Simulation summary

indium gallium zinc oxide [No. 160], Fe incorporated on the Ga sublattice (FeGa), ordered approximant, q = +1 defect with 4 unpaired e⁻ by HSE => on-site force constant of Fe (softest direction) 22.7 eV/Å², on-site force constant of Fe (intermediate direction) 22.7 eV/Å², on-site force constant of Fe (stiffest direction) 25.7 eV/Å²
amorphous SiO2 with 4.1 OH per nm², reaction O-[C3H9Si]* + Ir(acac)3 → O-Ir(acac)2* + [C3H9Si]acac (Ir(acac)3 = tris(acetylacetonato)iridium) at a full inhibitor layer of (dimethylamino)trimethylsilane (bound by SiMe3(NMe2) + H* → SiC3H9* + C2H7N; 2.8 per nm²), less one molecule per cell,, 1.45 nm² cell by ωB97M-V//r2SCAN+rVV10 (remark: not checked against measurements; one patch of a glass that a learned potential made; the slab has a lower form) => reaction energy (from the separated reactants to the adsorbed products) 1.08 eV, reaction energy (from the separated reactants to the separated products) 2.22 eV
bare (110) face of tungsten, trimethoxy(propyl)silane adsorbed, simulation cell cross-section 1.13 nm² by transition-state theory on rev-vdW-DF2//r2SCAN+rVV10 (remark: this method missed its lab check on desorption; the adsorbed molecule has a nearly broken bond) => Arrhenius activation energy of molecular desorption (250 °C) 1.98 eV, log10 of the rate constant of molecular desorption in s⁻¹ (150 °C) -1.8, log10 of the rate constant of molecular desorption in s⁻¹ (250 °C) 2.7, log10 of the rate constant of molecular desorption in s⁻¹ (350 °C) 5.8, log10 of the rate constant of molecular desorption in s⁻¹ (450 °C) 7.9
free pair of neutral iron and rubidium atoms, lowest electronic state found, relative to the separated-atom limit by scalar-relativistic CCSD(T) (remark: not checked against measurements) => interaction energy (0.35 Å apart) 4370.7 eV, interaction energy (0.4 Å apart) 2998.3 eV, interaction energy (0.45 Å apart) 2142.0 eV, interaction energy (0.5 Å apart) 1574.5 eV, interaction energy (0.6 Å apart) 885.4 eV, interaction energy (0.7 Å apart) 520.9 eV
amorphous In-Ga-Zn oxide (In:Ga:Zn = 2:2:1), In atom (bonded to 5 O at 2.12 to 2.18 Å), defect-free, quenched sample 1 by HSE06 on r2SCAN geometries (remark: such values missed their lab check, which had only other elements; a learned potential made the glass) => quadrupole coupling C_Q of ¹¹⁵In 313 MHz
gas-phase reaction [Y(iBu)3]2 → 2 Y(iBu)3 by PBE0-D3(BJ) (remark: not checked against measurements) => dissociation enthalpy at 298 K 196.7 kJ/mol, reaction entropy at 298 K and 1 bar 210 J/(mol K)
the aqueous equilibrium [BF2(OH)(H2O)] + HF ⇌ [BF3(H2O)] + H2O by r2SCAN-D4/SMD//B3LYP-D4 with 12 explicit outer waters (remark: not checked against measurements, and ωB97M-V/SMD's mean absolute error on binding constants is 1.8 log units) => log10 of the equilibrium constant at 25 °C 1.5
Cl in hcp Ru at the symmetric tilt grain boundary with boundary plane (11-21) and rotation axis [1-100], area per solute atom of 0.84 nm² by r²SCAN (remark: not checked against measurements; the host has moments that may be an artifact) => free-surface segregation energy from a substitutional site in bulk Ru (negative if bound) (solute left where the cleavage finds it) -6.18 eV